DFT results

## Se-substituted GaSb (F-43m, Sb-site dopant fraction 6.25%, dopant concentration 1.1×10²¹ cm⁻³), periodic array of neutral dopants, at the undoped r2SCAN+rVV10 lattice, no spin-orbit coupling
HSE06 on r²SCAN geometries results
remark: not checked against measurements
shift of the valence band edge on doping (aligned at the host's cores): -0.137 eV
spectral weight kept by the valence band edge: 94 %
share of the valence band edge on Se: 2.2 %
shift of the conduction band edge on doping (aligned at the host's cores): -0.417 eV
spectral weight kept by the conduction band edge: 83 %
share of the conduction band edge on Se: 4.3 %

## α-Ga2O3 (R-3c) containing 2.6×10²¹ cm⁻³ substitutional Ti on Ga sites (6.25% site fraction), periodic array of neutral dopants, at the undoped r2SCAN lattice, site symmetry 1, no spin-orbit coupling
TASK on r²SCAN geometries results
remark: not checked against measurements; another form is close in energy, and other methods may prefer it
shift of the valence band edge on doping (aligned at the host's cores): -0.044 eV
spectral weight kept by the valence band edge: 95 %
share of the valence band edge on Ti: 0.4 %
spin splitting of the valence band edge (minority minus majority): -0.001 eV
shift of the conduction band edge on doping (aligned at the host's cores): 0.212 eV
spectral weight kept by the conduction band edge: 94 %

## Si3Ge in the P-4m2 structure with 1.04% substitution of Si by B (3.8×10²⁰ cm⁻³), ordered alloy, periodic array of neutral dopants, site beside 4 Si, at the undoped r2SCAN lattice, site symmetry -42m, no spin-orbit coupling
r2SCAN meta-GGA results
remark: not checked against measurements; another form is close in energy, and other methods may prefer it
shift of the valence band edge on doping (aligned at the host's cores): 0.043 eV
spectral weight kept by the valence band edge: 99 %
share of the valence band edge on B: 1.1 %
shift of the conduction band edge on doping (aligned at the host's cores): 0.015 eV
spectral weight kept by the conduction band edge: 100 %
share of the conduction band edge on B: 0.0 %

## heavily Ge-doped InN (P6₃mc) at a doping level of 8.9×10²⁰ cm⁻³ (2.78% of In replaced), periodic array of neutral dopants, at the undoped r2SCAN lattice, no spin-orbit coupling
TASK on r²SCAN geometries results
remark: not checked against measurements
shift of the valence band edge on doping (aligned at the host's cores): -0.030 eV
spectral weight kept by the valence band edge: 93 %
share of the valence band edge on Ge: 0.1 %
shift of the conduction band edge on doping (aligned at the host's cores): -0.101 eV
spectral weight kept by the conduction band edge: 98 %
share of the conduction band edge on Ge: 1.6 %

## InGaZnO4 (R3m) with La on 6.25% of the Zn sites (7.7×10²⁰ cm⁻³), crystal with Ga and Zn in separate layers, periodic array of neutral dopants, at the undoped r2SCAN lattice, no spin-orbit coupling
TASK on r²SCAN geometries results
remark: not checked against measurements
shift of the valence band edge on doping (aligned at the host's cores): -0.084 eV
spectral weight kept by the valence band edge: 86 %
share of the valence band edge on La: 0.1 %
shift of the conduction band edge on doping (aligned at the host's cores): -0.008 eV
spectral weight kept by the conduction band edge: 97 %
share of the conduction band edge on La: 0.5 %

## heavily Cl-doped GaN (P6₃mc) at a doping level of 6.1×10²⁰ cm⁻³ (1.39% of N replaced), periodic array of neutral dopants, at the undoped r2SCAN lattice, no spin-orbit coupling
LAK on r²SCAN geometries results
remark: not checked against measurements
shift of the valence band edge on doping (aligned at the host's cores): -0.047 eV
spectral weight kept by the valence band edge: 97 %
share of the valence band edge on Cl: 0.1 %
shift of the conduction band edge on doping (aligned at the host's cores): -0.080 eV
spectral weight kept by the conduction band edge: 98 %
share of the conduction band edge on Cl: 0.4 %

## P63mc 4H-SiC with 0.781% substitution of Si by N (3.8×10²⁰ cm⁻³), periodic array of neutral dopants, site beside 4 C (quasi-cubic), at the undoped r2SCAN lattice, site symmetry m, no spin-orbit coupling
LAK on r²SCAN geometries results
remark: not checked against measurements; another form is close in energy, and other methods may prefer it
shift of the valence band edge on doping (aligned at the host's cores): -0.006 eV
spectral weight kept by the valence band edge: 85 %
share of the valence band edge on N: 0.8 %
spin splitting of the valence band edge (minority minus majority): -0.058 eV
shift of the conduction band edge on doping (aligned at the host's cores): 0.000 eV
spectral weight kept by the conduction band edge: 91 %

## V-doped 2H-MoSe2 (P63/mmc) with 4.17% of Mo sites substituted (6.7×10²⁰ cm⁻³), bulk layered crystal, periodic array of neutral dopants, at the undoped r2SCAN+rVV10 lattice, no spin-orbit coupling
r²SCAN on r²SCAN+rVV10 geometries results
remark: not checked against measurements
shift of the valence band edge on doping (aligned at the host's cores): 0.076 eV
spectral weight kept by the valence band edge: 96 %
share of the valence band edge on V: 6.0 %
shift of the conduction band edge on doping (aligned at the host's cores): 0.038 eV
spectral weight kept by the conduction band edge: 99 %
share of the conduction band edge on V: 1.5 %

## 2H-WSe2 (P63/mmc) with Cl on 6.25% of the Se sites (2.0×10²¹ cm⁻³), bulk layered crystal, periodic array of neutral dopants, at the undoped r2SCAN+rVV10 lattice, no spin-orbit coupling
HSE06 on r²SCAN+rVV10 geometries results
remark: not checked against measurements
shift of the valence band edge on doping (aligned at the host's cores): -0.087 eV
spectral weight kept by the valence band edge: 96 %
share of the valence band edge on Cl: 0.4 %
shift of the conduction band edge on doping (aligned at the host's cores): -0.256 eV
spectral weight kept by the conduction band edge: 81 %
share of the conduction band edge on Cl: 2.9 %

## S-substituted AlSb (F-43m, Sb-site dopant fraction 6.25%, dopant concentration 1.1×10²¹ cm⁻³), periodic array of neutral dopants, at the undoped r2SCAN+rVV10 lattice, no spin-orbit coupling
HSE06 on r²SCAN geometries results
remark: not checked against measurements; its carriers are neither clearly free nor bound
shift of the valence band edge on doping (aligned at the host's cores): -0.097 eV
spectral weight kept by the valence band edge: 90 %
share of the valence band edge on S: 1.1 %

## MgZnO2 (Pmc2₁) with 3.12% Sn on the Zn site, 6.6×10²⁰ Sn atoms/cm³, ordered alloy, periodic array of neutral dopants, at the undoped r2SCAN lattice, no spin-orbit coupling
r2SCAN meta-GGA results
remark: not checked against measurements
shift of the valence band edge on doping (aligned at the host's cores): -0.013 eV
spectral weight kept by the valence band edge: 95 %
share of the valence band edge on Sn: 0.0 %

## F-43m ZnSe containing 6.9×10²⁰ cm⁻³ of Na_Zn defects (3.12% of Zn sites), periodic array of neutral dopants, at the undoped r2SCAN lattice, no spin-orbit coupling
r2SCAN meta-GGA results
remark: not checked against measurements
shift of the valence band edge on doping (aligned at the host's cores): 0.074 eV
spectral weight kept by the valence band edge: 93 %
share of the valence band edge on Na: 0.1 %
shift of the conduction band edge on doping (aligned at the host's cores): 0.105 eV
spectral weight kept by the conduction band edge: 96 %
share of the conduction band edge on Na: 0.1 %

## Mg-doped GaAlAs2 (P-4m2, 1.4×10²¹ cm⁻³, 12.5% of Ga sites substituted), ordered alloy, periodic array of neutral dopants, at the undoped r2SCAN lattice, no spin-orbit coupling
r2SCAN meta-GGA results
remark: not checked against measurements
shift of the valence band edge on doping (aligned at the host's cores): 0.082 eV
spectral weight kept by the valence band edge: 96 %
share of the valence band edge on Mg: 0.8 %
shift of the conduction band edge on doping (aligned at the host's cores): 0.223 eV
spectral weight kept by the conduction band edge: 86 %
share of the conduction band edge on Mg: 0.7 %

## GaAlAs2 (P-4m2) with O on 1.56% of the As sites (3.4×10²⁰ cm⁻³), ordered alloy, periodic array of neutral dopants, at the undoped r2SCAN lattice, site symmetry mm2, no spin-orbit coupling
LAK on r²SCAN geometries results
remark: not checked against measurements; another form is close in energy, and other methods may prefer it
shift of the valence band edge on doping (aligned at the host's cores): -0.029 eV
spectral weight kept by the valence band edge: 94 %
share of the valence band edge on O: 0.4 %
spin splitting of the valence band edge (minority minus majority): 0.006 eV
shift of the conduction band edge on doping (aligned at the host's cores): 0.063 eV
spectral weight kept by the conduction band edge: 80 %

## HfS2 (P-3m1) with 2.08% Cl substitution for S (6.2×10²⁰ cm⁻³), bulk layered crystal, periodic array of neutral dopants, at the undoped r2SCAN+rVV10 lattice, no spin-orbit coupling
r²SCAN on r²SCAN+rVV10 geometries results
remark: not checked against measurements
shift of the valence band edge on doping (aligned at the host's cores): -0.062 eV
spectral weight kept by the valence band edge: 97 %
share of the valence band edge on Cl: 0.6 %
shift of the conduction band edge on doping (aligned at the host's cores): -0.027 eV
spectral weight kept by the conduction band edge: 90 %
share of the conduction band edge on Cl: 0.2 %

## Se-substituted AlAs (F-43m, As-site dopant fraction 6.25%, dopant concentration 1.4×10²¹ cm⁻³), periodic array of neutral dopants, at the undoped r2SCAN lattice, no spin-orbit coupling
HSE06 on r²SCAN geometries results
remark: not checked against measurements
shift of the valence band edge on doping (aligned at the host's cores): -0.114 eV
spectral weight kept by the valence band edge: 96 %
share of the valence band edge on Se: 2.4 %
shift of the conduction band edge on doping (aligned at the host's cores): -0.107 eV
spectral weight kept by the conduction band edge: 99 %
share of the conduction band edge on Se: 4.1 %

## MgZnO2 (Pmc2₁) with 3.12% W on the Mg site, 6.6×10²⁰ W atoms/cm³, ordered alloy, periodic array of neutral dopants, at the undoped r2SCAN lattice, site symmetry m, no spin-orbit coupling
LAK on r²SCAN geometries results
remark: not checked against measurements; another form is close in energy, and other methods may prefer it
shift of the valence band edge on doping (aligned at the host's cores): -0.015 eV
spectral weight kept by the valence band edge: 92 %
share of the valence band edge on W: 0.1 %
spin splitting of the valence band edge (minority minus majority): 0.006 eV
shift of the conduction band edge on doping (aligned at the host's cores): 0.078 eV
spectral weight kept by the conduction band edge: 69 %

## F-43m GaSb containing 2.7×10²⁰ cm⁻³ of Ge_Ga defects (1.56% of Ga sites), periodic array of neutral dopants, at the undoped r2SCAN+rVV10 lattice, no spin-orbit coupling
r2SCAN meta-GGA results
remark: not checked against measurements
shift of the valence band edge on doping (aligned at the host's cores): -0.021 eV
spectral weight kept by the valence band edge: 100 %
share of the valence band edge on Ge: 0.2 %

## F-43m CdTe containing 2.3×10²⁰ cm⁻³ of Br_Te defects (1.56% of Te sites), periodic array of neutral dopants, at the undoped r2SCAN+rVV10 lattice, no spin-orbit coupling
LAK on r²SCAN geometries results
remark: not checked against measurements
shift of the valence band edge on doping (aligned at the host's cores): -0.024 eV
spectral weight kept by the valence band edge: 97 %
share of the valence band edge on Br: 0.1 %
shift of the conduction band edge on doping (aligned at the host's cores): -0.067 eV
spectral weight kept by the conduction band edge: 97 %
share of the conduction band edge on Br: 0.7 %

## Sc-substituted GaAs (F-43m, Ga-site dopant fraction 6.25%, dopant concentration 1.4×10²¹ cm⁻³), periodic array of neutral dopants, at the undoped r2SCAN lattice, no spin-orbit coupling
HSE06 on r²SCAN geometries results
remark: not checked against measurements
shift of the valence band edge on doping (aligned at the host's cores): -0.149 eV
spectral weight kept by the valence band edge: 93 %
share of the valence band edge on Sc: 6.6 %
shift of the conduction band edge on doping (aligned at the host's cores): 0.142 eV
spectral weight kept by the conduction band edge: 88 %
share of the conduction band edge on Sc: 0.4 %

## P63mc 4H-SiC with 1.56% substitution of Si by Se (7.6×10²⁰ cm⁻³), periodic array of neutral dopants, site beside 4 C (quasi-cubic), at the undoped r2SCAN lattice, site symmetry 3m, no spin-orbit coupling
TASK on r²SCAN geometries results
remark: not checked against measurements; another form is close in energy, and other methods may prefer it
shift of the valence band edge on doping (aligned at the host's cores): -0.024 eV
spectral weight kept by the valence band edge: 99 %
share of the valence band edge on Se: 0.3 %
shift of the conduction band edge on doping (aligned at the host's cores): -0.133 eV
spectral weight kept by the conduction band edge: 79 %
share of the conduction band edge on Se: 12 %

## Zn2SnO4 (P4122) with Al on 3.12% of the Zn sites (7.7×10²⁰ cm⁻³), periodic array of neutral dopants, site beside 6 O, at the undoped r2SCAN lattice, no spin-orbit coupling
r2SCAN meta-GGA results
remark: not checked against measurements
shift of the valence band edge on doping (aligned at the host's cores): -0.017 eV
spectral weight kept by the valence band edge: 90 %
share of the valence band edge on Al: 0.0 %
shift of the conduction band edge on doping (aligned at the host's cores): -0.048 eV
spectral weight kept by the conduction band edge: 100 %
share of the conduction band edge on Al: 0.5 %

## InAs (F-43m) with N on 6.25% of the As sites (1.1×10²¹ cm⁻³), periodic array of neutral dopants, at the undoped r2SCAN+rVV10 lattice, no spin-orbit coupling
LAK on r²SCAN geometries results
remark: not checked against measurements
shift of the valence band edge on doping (aligned at the host's cores): -0.051 eV
spectral weight kept by the valence band edge: 91 %
share of the valence band edge on N: 2.7 %
shift of the conduction band edge on doping (aligned at the host's cores): -0.558 eV
spectral weight kept by the conduction band edge: 81 %
share of the conduction band edge on N: 4.5 %

## α-Ga2O3 (R-3c) containing 2.6×10²¹ cm⁻³ substitutional Ge on Ga sites (6.25% site fraction), periodic array of neutral dopants, at the undoped r2SCAN lattice, no spin-orbit coupling
TASK on r²SCAN geometries results
remark: not checked against measurements
shift of the valence band edge on doping (aligned at the host's cores): -0.077 eV
spectral weight kept by the valence band edge: 97 %
share of the valence band edge on Ge: 0.1 %
shift of the conduction band edge on doping (aligned at the host's cores): -0.329 eV
spectral weight kept by the conduction band edge: 96 %
share of the conduction band edge on Ge: 7.9 %

## MgZnO2 in space group Pmc2₁ doped to 2.6×10²¹ cm⁻³ with In on the Mg sublattice (12.5% of sites), ordered alloy, periodic array of neutral dopants, at the undoped r2SCAN lattice, no spin-orbit coupling
HSE06 on r²SCAN geometries results
remark: not checked against measurements
shift of the valence band edge on doping (aligned at the host's cores): -0.084 eV
spectral weight kept by the valence band edge: 97 %
share of the valence band edge on In: 0.6 %
shift of the conduction band edge on doping (aligned at the host's cores): -0.761 eV
spectral weight kept by the conduction band edge: 92 %
share of the conduction band edge on In: 16 %